Computed values

Al (Fm-3m), (110) surface, 4.3 Å film; DFT-PBEsol (remark: doubtful); N(E) within ~0.2 eV of E<sub>F</sub>: 0.469 states/eV per atom
Li5In4, (0001) film, about 9 Å thick ({111} on the underlying cubic axes), with Cd for the outermost Li; DFT (LDA) (remark: doubtful); N(E) within ~0.2 eV of E<sub>F</sub>: 0.235 states/eV per atom